When the gas-phase dissociative electron attachment e⁻ + TiCl4(thf) → TiCl3(thf)⁻ + Cl (thf: tetrahydrofuran) is calculated with ωB97M-V//ωB97X-D3(BJ) (remark: not checked against measurements; far from the other functionals), the reaction threshold energy from thermochemistry at 0 K is 1.40 eV. We ran r²SCAN on a Zn atom (bonded to 4 O; 3.18 Å from the defect) at interstitial H (charge +1; as a hydroxyl; nearest metals Zn at 2.3 Å, Zn at 2.6 Å, In at 2.7 Å, Ga at 2.7 Å and Zn at 2.7 Å) in melt-quenched amorphous InGaZnO<sub>4</sub> (quench rate 270 K/ps) (remark: such values missed their lab check; a learned potential made the glass) and found that its ⁶⁷Zn quadrupolar coupling constant C_Q is 25.9 MHz and its electric field gradient asymmetry parameter is 0.49. We ran optB88-vdW//rev-vdW-DF2 on the reaction Ru(CH3)Cp(CO)2* → Ru(CH3)(CO)2* + (Cp)* on Ru(0001) precovered with 10.1 H per nm² (1.59 nm² cell) (remark: the same calculation in rev-vdW-DF2 missed its lab check on clean surfaces' barriers; the search may have missed a lower arrangement of the layer; DFT didn't follow the whole path; the clean surface's value is doubtful; it binds differently on the clean surface) and found that its change in transition-state energy from the clean surface, with both energies relative to the gas is 0.36 eV. When the Mg<sub>B</sub>-C<sub>B</sub> associate in hexagonal BN (at the measured lattice, charge +1, spin 1/2, about C1 symmetry, nucleus: N with 3 B at 1.45 to 1.46 Å, 2.41 Å from the atom with the most spin) is calculated with DD-PBE0 on HSE06 geometries (remark: the sign means little, as η is near 1), the quadrupolar coupling constant C<sub>Q</sub> for nitrogen-14 is 0.26 MHz. We ran optB88-vdW//rev-vdW-DF2 on the H-elimination step cyclo[CH<sub>2</sub>CH<sub>2</sub>CH<sub>2</sub>CH<sub>2</sub>CH]* → cyclo[CH<sub>2</sub>CH<sub>2</sub>CH<sub>2</sub>CHCH]* + H* on an Ir(100) slab (remark: not checked against measurements) and found that its surface reaction energy ΔE, each adsorbate in its own cell is -0.60 eV. When the band of the Si-O stretch of OH bonded to Hf and Si (one mode per cell) at the reacting site after the step O-HfCl3* + HCOOH → O-HfCl2(O2CH)* + HCl (earlier: HfCl4 binds at O-H and loses Cl as HCl) on α-cristobalite SiO2(101) with 4.9 single silanols per nm² (1.6 nm² cell) is calculated with rev-vdW-DF2 (remark: such values missed their lab check in r2SCAN+rVV10; the product may have lower forms), the harmonic vibrational frequency is 788 1/cm. We ran harmonic transition-state theory on optB88-vdW//rev-vdW-DF2 on the decomposition of the OH adsorbate to H and O adatoms on mixed Co/Si-terminated CoSi<sub>2</sub>(110) (remark: the same calculation in rev-vdW-DF2 missed its lab check on barriers) and found that its base-10 logarithm of the forward reaction rate constant in s⁻¹ at 200 °C is 5.2, its base-10 logarithm of the forward reaction rate constant in s⁻¹ at 300 °C is 6.5, its base-10 logarithm of the forward reaction rate constant in s⁻¹ at 400 °C is 7.5 and its log10 of the site-normalized backward rate constant in s⁻¹ at unit coverages, 300 °C is 1.0. When Sr on Mo's site in 2H-MoSe2 (P63/mmc) is calculated with HSE06 (remark: a further charge may be stable; a charge may not be stable), the minimum stable charge q<sub>min</sub> is -2 e.